DFT results

According to r²SCAN+rVV10, the band of the N-H stretch of weakly hydrogen-bonded NH bonded to two Si (9 modes per cell) on β-Si3N4(0001) with NH2 and NH coverages of 6.0 and 6.0 nm⁻² (1.5 nm² cell) (remark: such values missed their lab check in r2SCAN+rVV10; rough for a hydrogen-bonded group) has an anharmonic wavenumber ν̃_anh (Morse approximation) of 3221 cm-1. According to r²SCAN+rVV10, the band of the O-H stretch of weakly hydrogen-bonded OH bonded to Si (2 modes per cell) at the reacting site before the step O-H* + SiPh(OMe)3 → O-SiPh(OMe)2* + MeOH on hydroxylated (101) face of α-cristobalite SiO2 with 4.9 OH nm⁻² present as single silanols (1.6 nm² cell) (remark: such values missed their lab check in r2SCAN+rVV10; rough for a hydrogen-bonded group) has an anharmonic wavenumber ν̃_anh (Morse approximation) of 3499 cm-1.